Calculations on orthorhombic ordered Zr0.5Ti0.5Si (Pmn2_1) (at p = 7.5 GPa) with DFT-PBE yield a longest Si–neighbour distance in the first coordination sphere of 2.903 Å and a dilatation ΔV/V of -4.655 %. With r2SCAN+D3(BJ), we obtain for cubic diamond (C) an orientationally averaged electronic relative permittivity εr,∞ of 5.769, an isotropically averaged refractive index n(λ → ∞) of 2.402 and a birefringence Δn (ne − no) of 0.000. Measurements on it find an electronic permittivity of 5.66 (diamond) and a refractive index of 2.4172 (diamond, yellow light). Measurements on C (graphite, P63/mmc) find a size of the birefringence of 0.5 (single crystal). With SevenNet-l3i5 (machine-learned potential), we obtain for SnPbO2 (Cm) (remark: doubtful: it includes the strain energy of another functional's geometry) a formation energy of -1.12 eV/atom. With DFT-PBEsol, we obtain for tetragonal MgLaScO4 (I4mm) an effective mass of electrons of 0.63 m_e.